DFT results

According to PBEsol, the (100) surface of RuPtNi2 [I-4m2] (3.6 Å film) has a net magnetic moment μ of 0.37 μ_B/atom.

At the r2SCAN level, MnFe2Ni2 [R-3m] shows a net magnetic moment μ of 2.23 μ_B/atom.

At the HISS level, MnKCl<sub>3</sub> [P2<sub>1</sub>/m, monoclinic] (remark: not the ground state) shows a net magnetic moment μ of 1.00 μ_B/atom.

At the HISS level, the (11-20) surface of CsNiBr3 [P63/mmc] (7.4 Å film) shows a net magnetic moment μ of 0.40 μ_B/atom.

At the HSE06 level, PdCo<sub>3</sub> [I4/mmm, tetragonal] shows a net magnetic moment μ of 1.58 μ_B/atom.

At the N12 level, Ni<sub>4</sub>Cu<sub>2</sub>Pt [P-1, triclinic] shows a net magnetic moment μ of 0.25 μ_B/atom.

According to r2SCAN, the (11-20) surface of VPd2Au [R3m] (5.5 Å film) (remark: doubtful) has a net magnetic moment μ of 0.09 μ_B/atom.

At the vdW-DF2 level, the (101) surface of CaLaCo4As4 [P4/mmm] (14.8 Å film) shows a net magnetic moment μ of 0.14 μ_B/atom.

According to LDA, Mn3V3Si2 [Pn-3m] (remark: doubtful) has a net magnetic moment μ of 0.16 μ_B/atom.

According to HSE06, the AuPd<sub>2</sub>Fe(110) surface [P4/mmm, tetragonal] (7.8-Å-thick slab) (remark: doubtful: the run may have ended in a false, metastable or unconverged electronic or spin state) has a net magnetic moment μ of 1.01 μ_B/atom.

According to r2SCAN, MnFeCoNi [P3m1] has a net magnetic moment μ of 2.19 μ_B/atom. As measured, MnFeCoNi (fcc, Fm-3m) has a saturation moment per atom of 0.19 μB (as-cast, not at 0 K).

At the PBEsol level, SnMn [P6/mmm, hexagonal] shows a net magnetic moment μ of 1.06 μ_B/atom.

At the PBEsol level, Ni<sub>3</sub>Pt<sub>2</sub>RuCo [Imm2, orthorhombic] shows a net magnetic moment μ of 0.52 μ_B/atom.

At the LDA level, a (10-10)-oriented slab of AlMn<sub>2</sub>O<sub>6</sub> (approximately 8 Å thick, indexed in the ordered unit cell, with Zn on the outermost Mn sites) (remark: doubtful: the run may have ended in a false, metastable or unconverged electronic or spin state) shows a net magnetic moment μ of 0.00 μ_B/atom.

At the r2SCAN level, the (010) surface of Ga2MnWO8 [Cmmm] (10.0 Å film) shows a net magnetic moment μ of 0.25 μ_B/atom.

According to r²SCAN+rVV10, the NiSrF<sub>4</sub>(010) surface [Cmc2<sub>1</sub>, orthorhombic] (7.2-Å-thick slab) (remark: not the ground state) has a net magnetic moment μ of 0.33 μ_B/atom.

According to r²SCAN+rVV10, the Fe<sub>3</sub>Ta<sub>2</sub>La(110) surface [P4/mmm, tetragonal] (8.6-Å-thick slab) has a net magnetic moment μ of 0.60 μ_B/atom.

According to HSE06, YIr<sub>2</sub>O<sub>6</sub> [P-31m, trigonal] has a net magnetic moment μ of 0.33 μ_B/atom.

At the LDA level, the FeRbCs<sub>2</sub>F<sub>6</sub>(110) surface [Fm-3m, cubic] (13.0-Å-thick slab) shows a net magnetic moment μ of 0.50 μ_B/atom.

According to PBEsol, the Fe<sub>6</sub>ScGe<sub>6</sub>(10-11) surface [P6/mmm, hexagonal] (7.5-Å-thick slab) (remark: not the ground state) has a net magnetic moment μ of 0.73 μ_B/atom.

At the optB88-vdW level, AlFeMgO<sub>4</sub> [Imma, orthorhombic] (remark: not the ground state) shows a net magnetic moment μ of 0.71 μ_B/atom. Measurements on AlFeMgO4 (spinel, Fd-3m) find a saturation moment per atom of 0.043 μB.

According to r2SCAN, Ni<sub>2</sub>Pt<sub>4</sub>Fe<sub>3</sub> [C2/m, monoclinic] has a net magnetic moment μ of 1.40 μ_B/atom.

At the r2SCAN level, Pd<sub>6</sub>FeCr [P4/mmm, tetragonal] shows a net magnetic moment μ of 1.02 μ_B/atom.

At the r2SCAN level, the Cu<sub>3</sub>Ti<sub>2</sub>Si(10-10) surface [P6<sub>3</sub>/mmc, hexagonal] (8.4-Å-thick slab) shows a net magnetic moment μ of 0.47 μ_B/atom.

According to r2SCAN, Pt<sub>3</sub>Fe<sub>2</sub> [Fdd2, orthorhombic] has a net magnetic moment μ of 1.52 μ_B/atom.

According to HSE12s, Pt<sub>3</sub>Co<sub>2</sub>La [Cmmm, orthorhombic] has a net magnetic moment μ of 0.84 μ_B/atom.

According to PBEsol, Ni [Fm-3m] (remark: doubtful) has a net magnetic moment μ of 0.60 μ_B/atom. When Ni (Fm-3m) is measured, the saturation moment per atom is 0.61 μB (fcc, 0 K).

At the PBEsol level, the (10-10) surface of Pt5Ni [P-62m] (16.3 Å film) shows a net magnetic moment μ of 0.22 μ_B/atom.

At the HSE06 level, the Mn<sub>6</sub>Ge<sub>2</sub>P(10-10) surface [P-62m, hexagonal] (5.5-Å-thick slab) shows a net magnetic moment μ of 2.57 μ_B/atom.

At the MVS level, a (001) film of Pt5Ni4 (about 8 Å thick ({210} on the underlying cubic axes), with Cu for the outermost Ni) shows a net magnetic moment μ of 0.40 μ_B/atom.

At the PBEsol level, BaCaCoN2 [C2/m] shows a net magnetic moment μ of 0.20 μ_B/atom.

According to PBEsol, the FeTa<sub>5</sub>(110) surface [P4/mmm, tetragonal] (9.0-Å-thick slab) has a net magnetic moment μ of 0.08 μ_B/atom.